Calculated properties

When Ni(dmap)2 adsorbed on Al/Ni-terminated NiAl(110) precovered with 21.9 Ni per nm² (1.64 nm² cell, dmap: 1-dimethylamino-2-propoxide) is calculated with rev-vdW-DF2, the shortest bond from adsorbate Ni to surface Ni is 2.52 Å, the shortest bond from adsorbate O to surface Ni is 2.02 Å, the longest C-C bond length within the adsorbate is 1.52 Å, the Ni-O bond length within the adsorbate is 1.97 Å, the C-O bond length within the adsorbate is 1.45 Å and the Ni-N bond length within the adsorbate is 2.30 Å.